| formula | symmetry | system | method | remark | result |
|---|---|---|---|---|---|
| monoclinic HfO2 | P21/c | interstitial Au, in its lowest form at each charge | HSE | a doubtful state; not checked against measurements | change in formation energy at a hydrostatic volume change of -1.5% (charge -1, Fermi level at the valence band top) 254 meV; change in formation energy at a hydrostatic volume change of +1.5% (charge -1, Fermi level at the valence band top) -224 meV; change in formation energy at -2% biaxial strain in the (001) plane (charge -1, Fermi level at the valence band top) 488 meV; change in formation energy at +2% biaxial strain in the (001) plane (charge -1, Fermi level at the valence band top) -383 meV; change in formation energy at -1% strain under uniaxial stress along [100] (charge -1, Fermi level at the valence band top) 75 meV; change in formation energy at +1% strain under uniaxial stress along [100] (charge -1, Fermi level at the valence band top) -70 meV |
| hafnium zirconium oxide (HfZrO4) | Pc | vacancy on the Zr sublattice paired with a F-for-O substitution, chemically ordered alloy, most stable configuration at every charge state | HSE | not checked against measurements | change in formation energy at a hydrostatic volume change of -1.5% (charge -1, Fermi level at the valence band top) 91 meV; change in formation energy at a hydrostatic volume change of +1.5% (charge -1, Fermi level at the valence band top) -101 meV; change in formation energy at -2% biaxial strain in the (001) plane (charge -1, Fermi level at the valence band top) -117 meV; change in formation energy at +2% biaxial strain in the (001) plane (charge -1, Fermi level at the valence band top) -47 meV; change in formation energy at -1% strain under uniaxial stress along [100] (charge -1, Fermi level at the valence band top) -79 meV; change in formation energy at +1% strain under uniaxial stress along [100] (charge -1, Fermi level at the valence band top) 65 meV |
| 3C-CSi | F-43m | Fe-for-Si substitution, most stable configuration of each charge state | HSE | not checked against measurements | change in formation energy at a hydrostatic volume change of -1.5% (charge -1, Fermi level at the valence band top) 102 meV; change in formation energy at a hydrostatic volume change of +1.5% (charge -1, Fermi level at the valence band top) -102 meV; change in formation energy at -2% biaxial strain in the (001) plane in the most favourable orientation (charge -1, Fermi level at the valence band top) 77 meV; change in formation energy at +2% biaxial strain in the (001) plane in the most favourable orientation (charge -1, Fermi level at the valence band top) -346 meV; change in formation energy at -1% strain under uniaxial stress along [110] in the most favourable orientation (charge -1, Fermi level at the valence band top) -25 meV; change in formation energy at +1% strain under uniaxial stress along [110] in the most favourable orientation (charge -1, Fermi level at the valence band top) -91 meV |
| rocksalt MgO | - | vacancy on the Mg sublattice paired with a Na-for-Mg substitution, most stable configuration of each charge state | HSE | the supercell may bias an open shell's anisotropy; not checked against measurements | change in formation energy at a hydrostatic volume change of -1.5% (charge -1, Fermi level at the valence band top) 122 meV; change in formation energy at a hydrostatic volume change of +1.5% (charge -1, Fermi level at the valence band top) -129 meV; change in formation energy at -2% biaxial strain in the (001) plane in the most favourable orientation (charge -1, Fermi level at the valence band top) 131 meV; change in formation energy at +2% biaxial strain in the (001) plane in the most favourable orientation (charge -1, Fermi level at the valence band top) -288 meV; change in formation energy at -1% strain under uniaxial stress along [110] in the most favourable orientation (charge -1, Fermi level at the valence band top) -8 meV; change in formation energy at +1% strain under uniaxial stress along [110] in the most favourable orientation (charge -1, Fermi level at the valence band top) -117 meV |
| hexagonal La2O3 | P-3m1 | interstitial H next to interstitial O, in its lowest form at each charge | HSE | the same atoms are lower as another defect; the pair may not be bound; the supercell may bias an open shell's anisotropy; not checked against measurements | change in formation energy at a hydrostatic volume change of -1.5% (charge +2, Fermi level at the valence band top) 262 meV; change in formation energy at a hydrostatic volume change of +1.5% (charge +2, Fermi level at the valence band top) -256 meV; change in formation energy at -2% biaxial strain in the (001) plane (charge +2, Fermi level at the valence band top) 414 meV; change in formation energy at +2% biaxial strain in the (001) plane (charge +2, Fermi level at the valence band top) -226 meV; change in formation energy at -1% strain under uniaxial stress along [100] in the most favourable orientation (charge +2, Fermi level at the valence band top) 76 meV; change in formation energy at +1% strain under uniaxial stress along [100] in the most favourable orientation (charge +2, Fermi level at the valence band top) -14 meV |
| β-Ga2O3 | - | Pd-for-Ga substitution, most stable configuration of each charge state | HSE | the supercell may bias an open shell's anisotropy; not checked against measurements | change in formation energy at a hydrostatic volume change of -1.5% (charge 0) 73 meV; change in formation energy at a hydrostatic volume change of +1.5% (charge 0) -71 meV; change in formation energy at -2% biaxial strain in the (001) plane (charge 0) 141 meV; change in formation energy at +2% biaxial strain in the (001) plane (charge 0) -151 meV; change in formation energy at -1% strain under uniaxial stress along [100] (charge 0) -7 meV; change in formation energy at +1% strain under uniaxial stress along [100] (charge 0) 6 meV |
| beta-N4Si3 | P63/m | C-for-Si substitution, most stable configuration of each charge state | HSE | the supercell may bias an open shell's anisotropy; not checked against measurements | change in formation energy at a hydrostatic volume change of -1.5% (charge +1, Fermi level at the valence band top) -121 meV; change in formation energy at a hydrostatic volume change of +1.5% (charge +1, Fermi level at the valence band top) 108 meV; change in formation energy at +2% biaxial strain in the (001) plane (charge +1, Fermi level at the valence band top) -190 meV; change in formation energy at -1% strain under uniaxial stress along [100] in the most favourable orientation (charge +1, Fermi level at the valence band top) -70 meV; change in formation energy at +1% strain under uniaxial stress along [100] in the most favourable orientation (charge +1, Fermi level at the valence band top) -77 meV |
| B20 CoSi | P213 | N on Si's site | GGA-PBEsol | not checked against measurements | change in formation energy at a hydrostatic volume change of -1.5% -3 meV; change in formation energy at a hydrostatic volume change of +1.5% -7 meV; change in formation energy at -2% biaxial strain in the (001) plane -65 meV; change in formation energy at -1% strain under uniaxial stress along [100] -8 meV; change in formation energy at +1% strain under uniaxial stress along [100] -7 meV |
| alpha-Co | - | Ta at a substitutional site | RPBE | this method missed its lab check | change in formation energy at a hydrostatic volume change of -1.5% 112 meV; change in formation energy at a hydrostatic volume change of +1.5% -107 meV; change in formation energy at -2% biaxial strain in the (001) plane 225 meV; change in formation energy at +2% biaxial strain in the (001) plane -204 meV; change in formation energy at -1% strain under uniaxial stress along [100] 31 meV; change in formation energy at +1% strain under uniaxial stress along [100] -29 meV |
| face-centered cubic Pt | - | Ga at a substitutional site | GGA-PBEsol | this method missed its lab check | change in formation energy at a hydrostatic volume change of -1.5% -32 meV; change in formation energy at a hydrostatic volume change of +1.5% 26 meV; change in formation energy at -2% biaxial strain in the (111) plane -32 meV; change in formation energy at +2% biaxial strain in the (111) plane 35 meV; change in formation energy at -1% strain under uniaxial stress along [100] -4 meV; change in formation energy at +1% strain under uniaxial stress along [100] 2 meV |
| wurtzite AlN | - | H interstitial defect paired with a vacancy on the Al sublattice, most stable configuration of each charge state | HSE | not checked against measurements | change in formation energy at a hydrostatic volume change of -1.5% (charge -2, Fermi level at the valence band top) 82 meV; change in formation energy at a hydrostatic volume change of +1.5% (charge -2, Fermi level at the valence band top) -96 meV; change in formation energy at -2% biaxial strain in the (001) plane (charge -2, Fermi level at the valence band top) 522 meV; change in formation energy at +2% biaxial strain in the (001) plane (charge -2, Fermi level at the valence band top) -683 meV; change in formation energy at -1% strain under uniaxial stress along [100] in the most favourable orientation (charge -2, Fermi level at the valence band top) 105 meV; change in formation energy at +1% strain under uniaxial stress along [100] in the most favourable orientation (charge -2, Fermi level at the valence band top) -127 meV |
| zircon-type O4SiZr | - | H interstitial defect paired with a vacancy on the O sublattice, most stable configuration of each charge state | HSE | not checked against measurements | change in formation energy at a hydrostatic volume change of -1.5% (charge -3, Fermi level at the valence band top) 120 meV; change in formation energy at a hydrostatic volume change of +1.5% (charge -3, Fermi level at the valence band top) -153 meV; change in formation energy at -2% biaxial strain in the (001) plane (charge -3, Fermi level at the valence band top) 19 meV; change in formation energy at +2% biaxial strain in the (001) plane (charge -3, Fermi level at the valence band top) -189 meV; change in formation energy at -1% strain under uniaxial stress along [100] in the most favourable orientation (charge -3, Fermi level at the valence band top) -24 meV; change in formation energy at +1% strain under uniaxial stress along [100] in the most favourable orientation (charge -3, Fermi level at the valence band top) -65 meV |
| θ-Al2O3 | - | Si-for-Al substitution, most stable configuration of each charge state | HSE | not checked against measurements | change in formation energy at a hydrostatic volume change of -1.5% (charge +1, Fermi level at the valence band top) -33 meV; change in formation energy at a hydrostatic volume change of +1.5% (charge +1, Fermi level at the valence band top) 31 meV; change in formation energy at -2% biaxial strain in the (001) plane (charge +1, Fermi level at the valence band top) -36 meV; change in formation energy at +2% biaxial strain in the (001) plane (charge +1, Fermi level at the valence band top) 32 meV; change in formation energy at -1% strain under uniaxial stress along [100] (charge +1, Fermi level at the valence band top) 7 meV; change in formation energy at +1% strain under uniaxial stress along [100] (charge +1, Fermi level at the valence band top) -9 meV |
| MnP-type NiSi | - | As-for-Si substitution | GGA-PBEsol | not checked against measurements | change in formation energy at a hydrostatic volume change of -1.5% 59 meV; change in formation energy at a hydrostatic volume change of +1.5% -57 meV; change in formation energy at -2% biaxial strain in the (001) plane 105 meV; change in formation energy at +2% biaxial strain in the (001) plane -91 meV; change in formation energy at -1% strain under uniaxial stress along [100] 12 meV; change in formation energy at +1% strain under uniaxial stress along [100] -12 meV |
| diamond cubic Si | Fd-3m | interstitial Be, in its lowest form at each charge | HSE | - | change in formation energy at a hydrostatic volume change of -1.5% (charge +2, Fermi level at the valence band top) 36 meV; change in formation energy at a hydrostatic volume change of +1.5% (charge +2, Fermi level at the valence band top) -34 meV; change in formation energy at -2% biaxial strain in the (001) plane in the most favourable orientation (charge +2, Fermi level at the valence band top) 243 meV; change in formation energy at +2% biaxial strain in the (001) plane in the most favourable orientation (charge +2, Fermi level at the valence band top) 268 meV; change in formation energy at -1% strain under uniaxial stress along [110] in the most favourable orientation (charge +2, Fermi level at the valence band top) 161 meV; change in formation energy at +1% strain under uniaxial stress along [110] in the most favourable orientation (charge +2, Fermi level at the valence band top) 64 meV |
| cubic O3Y2 | Ia-3 | vacancy on the O sublattice paired with a N-for-O substitution, most stable configuration of each charge state | HSE | the supercell may bias an open shell's anisotropy; not checked against measurements | change in formation energy at a hydrostatic volume change of -1.5% (charge 0) 49 meV; change in formation energy at a hydrostatic volume change of +1.5% (charge 0) -54 meV; change in formation energy at -2% biaxial strain in the (001) plane in the most favourable orientation (charge 0) 28 meV; change in formation energy at +2% biaxial strain in the (001) plane in the most favourable orientation (charge 0) -102 meV; change in formation energy at -1% strain under uniaxial stress along [110] in the most favourable orientation (charge 0) -7 meV; change in formation energy at +1% strain under uniaxial stress along [110] in the most favourable orientation (charge 0) -36 meV |
| C54 TiSi2 | Fddd | Al on Si's site | GGA-PBEsol | not checked against measurements | change in formation energy at a hydrostatic volume change of -1.5% 51 meV; change in formation energy at a hydrostatic volume change of +1.5% -50 meV; change in formation energy at -2% biaxial strain in the (001) plane 92 meV; change in formation energy at +2% biaxial strain in the (001) plane -82 meV; change in formation energy at -1% strain under uniaxial stress along [100] 22 meV; change in formation energy at +1% strain under uniaxial stress along [100] -22 meV |
| rutile GeO2 | P42/mnm | Ru on Ge's site, in its lowest form at each charge | HSE | the supercell may bias an open shell's anisotropy; not checked against measurements | change in formation energy at a hydrostatic volume change of -1.5% (charge +1, Fermi level at the valence band top) 99 meV; change in formation energy at a hydrostatic volume change of +1.5% (charge +1, Fermi level at the valence band top) -95 meV; change in formation energy at -2% biaxial strain in the (001) plane (charge +1, Fermi level at the valence band top) 135 meV; change in formation energy at +2% biaxial strain in the (001) plane (charge +1, Fermi level at the valence band top) -126 meV; change in formation energy at -1% strain under uniaxial stress along [100] (charge +1, Fermi level at the valence band top) 10 meV; change in formation energy at +1% strain under uniaxial stress along [100] (charge +1, Fermi level at the valence band top) -26 meV |
| diamond-cubic Ge | - | single vacancy, most stable configuration of each charge state | HSE | the spin is unsure | change in formation energy at a hydrostatic volume change of -1.5% (charge -2, Fermi level at the valence band top) -137 meV; change in formation energy at a hydrostatic volume change of +1.5% (charge -2, Fermi level at the valence band top) 114 meV; change in formation energy at -2% biaxial strain in the (001) plane in the most favourable orientation (charge -2, Fermi level at the valence band top) -673 meV; change in formation energy at +2% biaxial strain in the (001) plane in the most favourable orientation (charge -2, Fermi level at the valence band top) -278 meV; change in formation energy at -1% strain under uniaxial stress along [110] in the most favourable orientation (charge -2, Fermi level at the valence band top) -241 meV; change in formation energy at +1% strain under uniaxial stress along [110] in the most favourable orientation (charge -2, Fermi level at the valence band top) -85 meV |
| Al | Fm-3m | Zn at a substitutional site | GGA-PBEsol | this method missed its lab check | change in formation energy at a hydrostatic volume change of -1.5% -14 meV; change in formation energy at a hydrostatic volume change of +1.5% 13 meV; change in formation energy at -2% biaxial strain in the (111) plane -23 meV; change in formation energy at +2% biaxial strain in the (111) plane 16 meV; change in formation energy at -1% strain under uniaxial stress along [100] -2 meV; change in formation energy at +1% strain under uniaxial stress along [100] 4 meV |
| alpha-quartz O2Si | P3221 | B interstitial defect, most stable configuration of each charge state | HSE | not checked against measurements | change in formation energy at a hydrostatic volume change of -1.5% (charge +1, Fermi level at the valence band top) 65 meV; change in formation energy at a hydrostatic volume change of +1.5% (charge +1, Fermi level at the valence band top) -59 meV; change in formation energy at -2% biaxial strain in the (001) plane (charge +1, Fermi level at the valence band top) 95 meV; change in formation energy at -1% strain under uniaxial stress along [100] in the most favourable orientation (charge +1, Fermi level at the valence band top) -21 meV; change in formation energy at +1% strain under uniaxial stress along [100] in the most favourable orientation (charge +1, Fermi level at the valence band top) -129 meV |
| rutile O2Sn | P42/mnm | H interstitial defect paired with a vacancy on the O sublattice, most stable configuration of each charge state | HSE | the pair may not be bound; not checked against measurements | change in formation energy at a hydrostatic volume change of -1.5% (charge +3, Fermi level at the valence band top) 69 meV; change in formation energy at a hydrostatic volume change of +1.5% (charge +3, Fermi level at the valence band top) -85 meV; change in formation energy at -2% biaxial strain in the (001) plane (charge +3, Fermi level at the valence band top) -60 meV; change in formation energy at +2% biaxial strain in the (001) plane (charge +3, Fermi level at the valence band top) -83 meV; change in formation energy at -1% strain under uniaxial stress along [100] in the most favourable orientation (charge +3, Fermi level at the valence band top) -34 meV; change in formation energy at +1% strain under uniaxial stress along [100] in the most favourable orientation (charge +3, Fermi level at the valence band top) -35 meV |
| monoclinic O2Zr | P21/c | O self-interstitial, most stable configuration of each charge state | HSE | not checked against measurements | change in formation energy at a hydrostatic volume change of -1.5% (charge +2, Fermi level at the valence band top) 78 meV; change in formation energy at a hydrostatic volume change of +1.5% (charge +2, Fermi level at the valence band top) -108 meV; change in formation energy at -2% biaxial strain in the (001) plane (charge +2, Fermi level at the valence band top) 102 meV; change in formation energy at +2% biaxial strain in the (001) plane (charge +2, Fermi level at the valence band top) -157 meV; change in formation energy at -1% strain under uniaxial stress along [100] (charge +2, Fermi level at the valence band top) -13 meV; change in formation energy at +1% strain under uniaxial stress along [100] (charge +2, Fermi level at the valence band top) 6 meV |
| diamond (C) | - | N at a substitutional site paired with B at a substitutional site, most stable configuration of each charge state | HSE | - | change in formation energy at a hydrostatic volume change of -1.5% (charge 0) 46 meV; change in formation energy at a hydrostatic volume change of +1.5% (charge 0) -46 meV; change in formation energy at -2% biaxial strain in the (001) plane in the most favourable orientation (charge 0) 102 meV; change in formation energy at +2% biaxial strain in the (001) plane in the most favourable orientation (charge 0) -114 meV; change in formation energy at -1% strain under uniaxial stress along [110] in the most favourable orientation (charge 0) 24 meV; change in formation energy at +1% strain under uniaxial stress along [110] in the most favourable orientation (charge 0) -29 meV |